Cu2MgGd (space group No. 225) was studied in r²SCAN (remark: the magnetic order is undecided), where its highest magnetic moment on any atom equals 7.14 μB, its magnetisation μ0M equals 1.22 T, its abs((N_↑ − N_↓)/(N_↑ + N_↓)) at EF equals 2 % and its energetic preference for ferromagnetism over the lowest-lying alternative ordering equals 0.0 meV per magnetic atom. Fe2KS3 (space group No. 63) was studied in r2SCAN+rVV10, where its theoretical density equals 3.10 g/cm^3, its energy above the convex hull of competing phases equals -32 meV atom⁻¹ and its cohesion energy equals 4.23 eV atom⁻¹. When Fe2KS3 (Cmcm) is measured, the density is 3.04 g/cm³ (rasvumite, from X-ray cell). Within HSE06, chalcopyrite silver indium sulfide is found to have a formation energy per atom of -0.6 eV atom⁻¹. Within r2SCAN+U, Cr3K2F9 (space group No. 38) is found to have a highest magnetic moment on any atom of 3.07 μB, a magnetisation μ0M of 0.00 T and an energetic preference for ferromagnetism over the lowest-lying alternative ordering of -3 meV per magnetic atom. radium telluride (space group No. 225) was studied in HSE06, where its calculated band-gap energy equals 2.6 eV. Within r²SCAN, AlMgAgF6 (space group No. 51) is found to have a net magnetic moment μ of 0.0 μ_B/atom. Within r²SCAN, TlCuOF (space group Ima2) is found to have a highest magnetic moment on any atom of 0.56 μB, a magnetisation μ0M of 0.00 T, an abs((N_↑ − N_↓)/(N_↑ + N_↓)) at EF of 0.0 % and an energetic preference for ferromagnetism over the lowest-lying alternative ordering of -57 meV per magnetic atom. Within DFT (r2SCAN), MnNaF4 (space group No. 12) (start: r²SCAN) is found to have a band gap of the r2SCAN starting point for G0W0 of 1.73 eV.